{"compound": "bilayer of a-ZrO₂ on top of a-Al₂O₃", "system": "O atom (bonded to 2 Al at 1.74 to 1.77 Å with an angle of 112°; 4.7 Å into the amorphous Al2O3 from the interface) in a stack", "method": "HSE06 ΔSCF", "remark": "atoms' shifts narrowly missed their lab check; one small model of the interface; includes this model's interface dipole", "ΔBE(O 1s) vs. the amorphous ZrO₂ interior mean [eV]": 0.30}
{"compound": "α-cristobalite SiO2(101) with 4.9 single silanols per nm²", "system": "O atom (in C4H15HfN2O3Si; bonded to H and Hf; one of 2 alike) of the adsorbed product of the step Hf-O-H* + SiH(NMe2)3 → Hf-O-SiH(NMe2)2* + HNMe2 (earlier: HfCl4 binds at O-H and loses Cl as HCl, then H2O replaces the grafted group's Cl with OH, releasing HCl (three times)), coverage 0.61 per nm²", "method": "r²SCAN ΔSCF on r²SCAN+rVV10 geometries", "remark": "not checked against measurements; the product may have lower forms", "XPS chemical shift of O 1s vs. O bonded to 2 H in H₂O(g) [eV]": -2.31, "ΔBE_initial(O 1s) vs. O bonded to 2 H in H₂O(g) [eV]": 0.20, "O 1s final-state shift (screening part only) vs. O bonded to 2 H in H₂O(g) [eV]": -2.51}